Simulation summary

With GGA-PBE, we obtain for LiNbO2 (space group P63/mmc) a net spin moment of 0.00 Bohr magnetons per atom.
Calculations on double perovskite La2CoIrO6 with PBE+U yield a net spin moment of 0.20 Bohr magnetons per atom.
With r2SCAN meta-GGA, we obtain for monoclinic Mg2SiS4 (space group Pc) a net spin moment of 0.00 Bohr magnetons per atom.
With r2SCAN meta-GGA, we obtain for orthorhombic Ta2VGeC (space group Cmcm) a net spin moment of 0.00 Bohr magnetons per atom.
Calculations on monoclinic Si2B2O7 (space group C2) with GGA-PBE yield a net spin moment of 0.00 Bohr magnetons per atom.
Calculations on monoclinic K2WO4 (space group C2/m) with GGA-PBE yield a net spin moment of 0.00 Bohr magnetons per atom.
Calculations on trigonal Ba2Fe5O8(BO3) (space group P3) with r2SCAN meta-GGA yield a net spin moment of 0.26 Bohr magnetons per atom.
Calculations on orthorhombic CuAuF7 (space group Imma) with GGA-PBE yield a net spin moment of 0.00 Bohr magnetons per atom.
With HSE06+D3, we obtain for hexagonal SiHBr3 (space group P6_3) a net spin moment of 0.00 Bohr magnetons per atom.
With PBE0, we obtain for BaMg(CO3)2 (space group R-3c) a net spin moment of 0.00 Bohr magnetons per atom.
With r2SCAN meta-GGA, we obtain for cubic Er3Au3Sb4 (space group I-43d) (remark: 4f moments left out) a net spin moment of 0.00 Bohr magnetons per atom.
Calculations on monoclinic TlY2F7 (space group C2/m) with GGA-PBE yield a net spin moment of 0.00 Bohr magnetons per atom.
With r2SCAN+rVV10, we obtain for orthorhombic BaGdAuSe3 (space group Cmcm) (remark: the magnetic order is undecided) a net spin moment of 0.00 Bohr magnetons per atom.
Calculations on cubic LaPt3B (space group Pm-3m) with GGA-PBE yield a net spin moment of 0.00 Bohr magnetons per atom.
With r2SCAN+rVV10, we obtain for rhombohedral NiVCl6 (space group R-3) a net spin moment of 0.00 Bohr magnetons per atom.
Calculations on orthorhombic Be2NF (space group Ima2) with GGA-PBE yield a net spin moment of 0.00 Bohr magnetons per atom.
Calculations on trigonal K2ThCl6 (space group P-3) with r2SCAN+rVV10 yield a net spin moment of 0.00 Bohr magnetons per atom.
Calculations on NbBS (space group P-3m1) with r2SCAN meta-GGA yield a net spin moment of 0.00 Bohr magnetons per atom.
With r2SCAN meta-GGA, we obtain for hexagonal KSnSb (space group P6_3mc) a net spin moment of 0.00 Bohr magnetons per atom.
Calculations on monoclinic Cu3Au2O6 (space group C2) with r2SCAN meta-GGA yield a net spin moment of 0.00 Bohr magnetons per atom.
With GGA-PBE, we obtain for trigonal Fe2O3 (space group P3_121) a net spin moment of 0.00 Bohr magnetons per atom. In experiments on Fe2O3 (γ), the saturation moment per atom is 0.46 μB (0 K).
With HSE06 hybrid DFT, we obtain for triclinic AgGa3Te5 (space group P1) a net spin moment of 0.00 Bohr magnetons per atom.
Calculations on monoclinic K2Tl2Al3F13 (space group P2_1/c) with r2SCAN+rVV10 yield a net spin moment of 0.00 Bohr magnetons per atom.
With r2SCAN+U, we obtain for tetragonal CoF3 (space group I4/mmm) a net spin moment of 0.00 Bohr magnetons per atom.